Calculated properties

Q: What does r2SCAN on r2SCAN+rVV10 geometries give for a surface O atom (bonded to Si, and to Si of the adsorbate; accepting an H bond from O; 0.1 Å above the adsorbate-free surface's top heavy atom) beside the adsorbed product of the step O-H* + SiMe3(NMe2) → O-SiMe3* + HNMe2 on SiO2(0001) (α-quartz, 9.7 geminal silanols/nm²) (coverage 0.70 per nm²) (remark: the product may have lower forms)?
A: The atoms-in-molecules (AIM) charge on O in the ground state is -1.62 e and the final-state partial charge on O from Bader analysis, including the charge of the core hole is -0.92 e.

Q: What does r²SCAN give for a N-on-O substitution adjacent to a Si-on-Ga substitution in InGaZnO4 (IGZO) (space group P2/m, monoclinic) (Ga and Zn ordered in rows, charge 0, on the O site with 2 Ga at 1.90 Å and 2 Zn at 1.99 to 2.34 Å)?
A: The Bader charge on a single O atom at 3.2 Å from the defect centre is -1.30 e, the Bader charge on a single O atom at 3.3 Å from the defect centre is -1.28 e, the Bader charge on a single Zn atom at 3.4 Å from the defect centre is 1.34 e, the average Bader charge of 2 O atoms 3.4 Å from the defect center is -1.31 e, the Bader charge on a single O atom at 3.6 Å from the defect centre is -1.31 e and the Bader charge on a single Ga atom at 4.0 Å from the defect centre is 1.93 e.

Task: estimate the r2SCAN on r2SCAN+rVV10 geometries result for a surface O atom (bonded to H and 2 Al; donating an H bond to O; 2.5 Å below the adsorbate-free surface's top heavy atom) beside intact adsorbed BH3 on amorphous Al2O3 surface at a coverage of 7.2 OH per nm² (coverage 0.90 per nm²) (remark: one small patch, and a learned potential made the glass; the surface is metastable, as it has a lower form; a bond of the surface opens).
Answer: atoms-in-molecules (AIM) charge on O in the ground state -1.57 e and final-state partial charge on O from Bader analysis, including the charge of the core hole -0.92 e

Q: What does r2SCAN on r2SCAN+rVV10 geometries give for an O atom (in C5HF6O2; bonded to C, and to Hf of the surface) of reacted hexafluoroacetylacetone (enol) (split into C5HF6O2 (on Hf) and H (on O)) on amorphous HfO2 with 6.7 OH per nm² (coverage 0.84 per nm²) (remark: one small patch, and a learned potential made the glass; other products may be lower)?
A: The atoms-in-molecules (AIM) charge on O in the ground state is -1.23 e, the final-state partial charge on O from Bader analysis, including the charge of the core hole is -0.74 e and the extra electrons in the adsorbate's Bader volumes with the core hole relative to the ground state (overestimate of charge transfer) is 0.14.

Task: estimate the r2SCAN on r2SCAN+rVV10 geometries result for a surface O atom (bonded to 2 Zr, and to Cl of the adsorbate; 0.1 Å above the adsorbate-free surface's top heavy atom) beside reacted Cl2 (split into Cl (on O) and Cl (on Zr)) on bare monoclinic ZrO2(-111) (coverage 0.75 per nm²) (remark: other products may be lower; less sure, as electrons probably drifted into a level that the hole pulls down).
Answer: final-state partial charge on O from Bader analysis, including the charge of the core hole -0.58 e

Q: What does r2SCAN on r2SCAN+rVV10 geometries give for an O atom (bonded to H and C; donating an H bond to O) of intact adsorbed HCOOH on Mo(110)-(2×1) with 0.5 ML of O in threefold hollow sites (coverage 0.89 per nm²) (remark: at best metastable, as a reacted form is lower)?
A: The atoms-in-molecules (AIM) charge on O in the ground state is -1.20 e, the final-state partial charge on O from Bader analysis, including the charge of the core hole is -0.73 e and the extra electrons in the adsorbate's Bader volumes with the core hole relative to the ground state (overestimate of charge transfer) is 0.70.

Q: What does r²SCAN give for a Ga-on-Sn substitution adjacent to a Nb-on-Sn substitution in rutile stannic oxide (space group P42/mnm, tetragonal) (charge 0)?
A: The average Bader charge of 2 O atoms 1.3 Å from the defect center is -1.21 e, the average Bader charge of 2 O atoms 2.5 Å from the defect center is -1.27 e, the average Bader charge of 2 O atoms 2.6 Å from the defect center is -1.26 e, the average Bader charge of 2 O atoms 3.3 Å from the defect center is -1.29 e, the average Bader charge of 2 O atoms 3.5 Å from the defect center is -1.28 e and the average Bader charge of 2 O atoms 3.9 Å from the defect center is -1.29 e.

Q: What does r²SCAN give for C on O's site next to interstitial Ga in beta-Ga2O3 (space group C2/m) (charge +3, on the Ga site with 4 O at 1.84 to 1.87 Å and the O site with 3 Ga at 1.84 to 1.94 Å)?
A: The Bader charge on a single O atom at 2.7 Å from the defect centre is -1.16 e, the Bader charge on a single O atom at 3.0 Å from the defect centre is -1.30 e, the Bader charge on a single O atom at 3.2 Å from the defect centre is -1.30 e, the Bader charge on a single Ga atom at 3.2 Å from the defect centre is 1.82 e, the average Bader charge of 2 O atoms 3.5 Å from the defect center is -1.30 e and the Bader charge on a single Ga atom at 3.7 Å from the defect centre is 1.99 e.

Task: estimate the r2SCAN on r2SCAN+rVV10 geometries result for an O atom (in O2Ru; bonded to Ru, and to Ru of the surface) of reacted RuO4 (split into O2Ru (on Ru) and 2 × O (on Ru)) on pristine ruthenium (0001) substrate (coverage 0.99 per nm²) (remark: other products may be lower).
Answer: atoms-in-molecules (AIM) charge on O in the ground state -0.80 e, final-state partial charge on O from Bader analysis, including the charge of the core hole -0.61 e and extra electrons in the adsorbate's Bader volumes with the core hole relative to the ground state (overestimate of charge transfer) 0.88